Simulation summary

[DFT-PBEsol] NiSn2 [Fm-3m], neutral hydrogen interstitial, supercell size: 24 atoms: density of states within about 0.4 eV of the Fermi energy = 0.379 states/eV per atom
[BEEF-vdW] AgAlLa4 [P4/mmm], neutral aluminum-on-lanthanum antisite (next to 4 Ag, 1 Al and 9 La), supercell size: 24 atoms: density of states within about 0.4 eV of the Fermi energy = 1.222 states/eV per atom
[DFT-PBEsol] MgYAg6 [C2/m], neutral Y vacancy, 32-atom cell: density of states within about 0.4 eV of the Fermi energy = 0.395 states/eV per atom
[DFT-PBEsol] güggenite (Cu2MgO3), substitutional antimony on the magnesium site, site fraction 1/8: density of states within about 0.4 eV of the Fermi energy = 0.418 states/eV per atom
[HISS] As4Cu11SbSe16 [P1]: density of states within about 0.4 eV of the Fermi energy = 0.220 states/eV per atom
[SOGGA] β-tungsten diphosphide, substitutional copper on the tungsten site, site fraction 1/12: density of states within about 0.4 eV of the Fermi energy = 0.221 states/eV per atom
[HISS] MgSn9Y2 [P4/mmm], substitutional titanium on the yttrium site, site fraction 1/4: density of states within about 0.4 eV of the Fermi energy = 0.409 states/eV per atom
[DFT (LDA)] Ca5MgZn2 [Fmmm], neutral Zn interstitial, 32-atom cell: density of states within about 0.4 eV of the Fermi energy = 0.968 states/eV per atom
[DFT-HSE06] Pd3Se8 [R-3], substitutional copper on the palladium site, site fraction 1/9: density of states within about 0.4 eV of the Fermi energy = 0.416 states/eV per atom
[r2SCAN+SOC] AgAl7Ca2 [P4mm], substitutional lead on the silver site, site fraction 1/4: density of states within about 0.4 eV of the Fermi energy = 0.245 states/eV per atom
[r2SCAN+D3(BJ)-ATM] Ti4TaN4 [I4/m], W substituting for Ti, 1 in 16: density of states within about 0.4 eV of the Fermi energy = 0.377 states/eV per atom
[DFT-PBEsol] O4PuSr [R-3m], substitutional sulfur on the oxygen site (4-fold site), site fraction 1/16 (remark: doubtful): density of states within about 0.4 eV of the Fermi energy = 0.650 states/eV per atom, spin polarisation near the Fermi level = 99.93 %
[vdW-DF2] Al2CuPt2Ru [P-4m2], neutral copper interstitial, supercell size: 24 atoms: density of states within about 0.4 eV of the Fermi energy = 0.656 states/eV per atom
[r2SCAN+SOC] LaSnBi2 [P4/mmm], neutral Sn interstitial, 32-atom cell: density of states within about 0.4 eV of the Fermi energy = 0.535 states/eV per atom
[DFT (LDA)] AgAu4Cu2Sn5 [P3m1]: density of states within about 0.4 eV of the Fermi energy = 0.388 states/eV per atom
[vdW-DF3-opt1] ZrRhAu [I4mm]: density of states within about 0.4 eV of the Fermi energy = 0.590 states/eV per atom